Computed values

[DFT (LDA)] TiMoS4 (P-6m2), +2% biaxial strain in the (0001) plane, other dimensions held: calculated band gap = 0.00 eV